Simulation summary

| Compound | Space group | Case | Functional | Superconducting temperature by Allen and Dynes's formula [K] | experiment |
|---|---|---|---|---|---|
| cubic Pb<sub>3</sub>Bi | Pm-3m | mu star: 0.09 | Allen and Dynes's formula in PBEsol | 7.7 | Pb0.75Bi0.25 (alloy, amorphous): superconducting temperature 6.9 K (film) |